[r²SCAN+U] K3NiPd3O8 (potassium nickel palladium oxide) [C2/m]: average QTAIM atomic volume of K = 17.3 Å³, average QTAIM atomic volume of Ni = 9.5 Å³, average QTAIM atomic volume of Pd = 12.0 Å³, average QTAIM atomic volume of O = 12.7 Å³
[r2SCAN] Er3Ni7B2 (erbium nickel boride) [P63/mmc]: average QTAIM atomic volume of Er = 14.5 Å³, average QTAIM atomic volume of Ni = 13.4 Å³, average QTAIM atomic volume of B = 8.0 Å³
[r2SCAN] intermetallic Ca2YAg3 [P4/mmm]: average QTAIM atomic volume of Ca = 15.2 Å³, average QTAIM atomic volume of Y = 17.0 Å³, average QTAIM atomic volume of Ag = 33.5 Å³
[r2SCAN] RhGeO4 [Cmmm]: average QTAIM atomic volume of Rh = 10.5 Å³, average QTAIM atomic volume of Ge = 6.3 Å³, average QTAIM atomic volume of O = 10.7 Å³
[r2SCAN] intermetallic Y5Rh6In [Immm]: average QTAIM atomic volume of Y = 14.1 Å³, average QTAIM atomic volume of Rh = 23.6 Å³, average QTAIM atomic volume of In = 18.5 Å³
[r²SCAN+rVV10] C10H12FeN6O2PdS4 [P-1]: average QTAIM atomic volume of Fe = 8.7 Å³, average QTAIM atomic volume of Pd = 20.3 Å³, average QTAIM atomic volume of C = 9.9 Å³, average QTAIM atomic volume of O = 14.9 Å³, average QTAIM atomic volume of N = 17.2 Å³, average QTAIM atomic volume of H = 5.8 Å³
[r2SCAN] intermetallic Sc3Hf4Zr2 [P-1]: average QTAIM atomic volume of Sc = 14.2 Å³, average QTAIM atomic volume of Hf = 28.9 Å³, average QTAIM atomic volume of Zr = 24.5 Å³
[r2SCAN] Sc10Si3Sb3 [P-62m]: average QTAIM atomic volume of Sc = 13.8 Å³, average QTAIM atomic volume of Si = 32.1 Å³, average QTAIM atomic volume of Sb = 35.1 Å³
[r²SCAN+rVV10] Cs3Cu2SnBr9 (cesium copper tin bromide) [P-3m1]: average QTAIM atomic volume of Cs = 35.8 Å³, average QTAIM atomic volume of Cu = 12.6 Å³, average QTAIM atomic volume of Sn = 17.5 Å³, average QTAIM atomic volume of Br = 33.5 Å³
[r²SCAN+rVV10] Sn3AsTeS [P21/m]: average QTAIM atomic volume of Sn = 26.4 Å³, average QTAIM atomic volume of As = 30.8 Å³, average QTAIM atomic volume of Te = 35.9 Å³, average QTAIM atomic volume of S = 28.3 Å³
[r²SCAN+rVV10] TcO2F3 [P-1]: average QTAIM atomic volume of Tc = 8.7 Å³, average QTAIM atomic volume of O = 16.0 Å³, average QTAIM atomic volume of F = 14.0 Å³
[r2SCAN] intermetallic Sc6Co2Sn [Immm]: average QTAIM atomic volume of Sc = 14.8 Å³, average QTAIM atomic volume of Co = 26.5 Å³, average QTAIM atomic volume of Sn = 40.0 Å³
[r2SCAN] intermetallic Y2Ni2Al3 [C2/m]: average QTAIM atomic volume of Y = 16.4 Å³, average QTAIM atomic volume of Ni = 25.2 Å³, average QTAIM atomic volume of Al = 14.1 Å³
[r2SCAN] intermetallic Mg3Pt2Sn2 [P63/mmc]: average QTAIM atomic volume of Mg = 6.5 Å³, average QTAIM atomic volume of Pt = 35.5 Å³, average QTAIM atomic volume of Sn = 24.9 Å³
[r2SCAN] ZrTiGe2Sb2 [P4mm]: average QTAIM atomic volume of Zr = 14.8 Å³, average QTAIM atomic volume of Ti = 11.1 Å³, average QTAIM atomic volume of Ge = 19.9 Å³, average QTAIM atomic volume of Sb = 27.1 Å³
[r2SCAN] NiIr2Ge3 (nickel iridium germanide) [R-3c]: average QTAIM atomic volume of Ni = 12.3 Å³, average QTAIM atomic volume of Ir = 19.3 Å³, average QTAIM atomic volume of Ge = 14.1 Å³
[r2SCAN] RbSrH2F [P4/mmm]: average QTAIM atomic volume of Rb = 31.5 Å³, average QTAIM atomic volume of Sr = 19.0 Å³, average QTAIM atomic volume of H = 19.0 Å³, average QTAIM atomic volume of F = 20.1 Å³
[r2SCAN] intermetallic HfCu5Au6 [Immm]: average QTAIM atomic volume of Hf = 12.2 Å³, average QTAIM atomic volume of Cu = 11.3 Å³, average QTAIM atomic volume of Au = 19.2 Å³
[r²SCAN+U] Li3CoMnO5 (lithium cobalt manganese oxide) [C2/m]: average QTAIM atomic volume of Li = 2.8 Å³, average QTAIM atomic volume of Co = 7.1 Å³, average QTAIM atomic volume of Mn = 6.5 Å³, average QTAIM atomic volume of O = 11.8 Å³
[r²SCAN+rVV10] BaSr2Al2P4 [C2/m]: average QTAIM atomic volume of Ba = 27.4 Å³, average QTAIM atomic volume of Sr = 21.5 Å³, average QTAIM atomic volume of Al = 6.7 Å³, average QTAIM atomic volume of P = 40.0 Å³
[r2SCAN] Ca2Pd3Si2 (calcium palladium silicide) [C2/m]: average QTAIM atomic volume of Ca = 14.0 Å³, average QTAIM atomic volume of Pd = 22.5 Å³, average QTAIM atomic volume of Si = 18.9 Å³
[r2SCAN] intermetallic Ti5NbIr6 [Immm]: average QTAIM atomic volume of Ti = 8.8 Å³, average QTAIM atomic volume of Nb = 13.7 Å³, average QTAIM atomic volume of Ir = 20.4 Å³
[r2SCAN] intermetallic Sc3Co7Ga2 [R-3m]: average QTAIM atomic volume of Sc = 10.9 Å³, average QTAIM atomic volume of Co = 14.8 Å³, average QTAIM atomic volume of Ga = 14.5 Å³
[r2SCAN] intermetallic Mg2PtZn [Pmmn]: average QTAIM atomic volume of Mg = 5.7 Å³, average QTAIM atomic volume of Pt = 33.8 Å³, average QTAIM atomic volume of Zn = 19.3 Å³
[r²SCAN+rVV10] Ba2ZnSb2 (barium zinc antimonide) [Cmc21]: average QTAIM atomic volume of Ba = 30.6 Å³, average QTAIM atomic volume of Zn = 20.5 Å³, average QTAIM atomic volume of Sb = 49.1 Å³
[r²SCAN+U] LiNpBr6 (lithium neptunium bromide) [R-3]: average QTAIM atomic volume of Li = 4.1 Å³, average QTAIM atomic volume of Np = 18.6 Å³, average QTAIM atomic volume of Br = 38.2 Å³
[r2SCAN] intermetallic Ni2RuPtAl4 [R-3m]: average QTAIM atomic volume of Ni = 15.1 Å³, average QTAIM atomic volume of Ru = 25.0 Å³, average QTAIM atomic volume of Pt = 26.6 Å³, average QTAIM atomic volume of Al = 5.3 Å³
[r2SCAN] MgScRhO4 (magnesium scandium rhodium oxide) [Imma]: average QTAIM atomic volume of Mg = 5.4 Å³, average QTAIM atomic volume of Sc = 8.1 Å³, average QTAIM atomic volume of Rh = 12.0 Å³, average QTAIM atomic volume of O = 13.6 Å³
[r²SCAN+rVV10] BaGa4Te7 [Pmn21]: average QTAIM atomic volume of Ba = 32.4 Å³, average QTAIM atomic volume of Ga = 17.5 Å³, average QTAIM atomic volume of Te = 41.6 Å³
[r2SCAN] intermetallic CaY4Al5 [P4/mmm]: average QTAIM atomic volume of Ca = 14.8 Å³, average QTAIM atomic volume of Y = 17.8 Å³, average QTAIM atomic volume of Al = 30.4 Å³
[r²SCAN+rVV10] SrPuI6 (strontium plutonium iodide) [C2/c]: average QTAIM atomic volume of Sr = 20.3 Å³, average QTAIM atomic volume of Pu = 20.9 Å³, average QTAIM atomic volume of I = 52.6 Å³
[r²SCAN+rVV10] BaPbHgO2I2 [Cm]: average QTAIM atomic volume of Ba = 25.6 Å³, average QTAIM atomic volume of Pb = 25.4 Å³, average QTAIM atomic volume of Hg = 23.0 Å³, average QTAIM atomic volume of O = 14.8 Å³, average QTAIM atomic volume of I = 43.4 Å³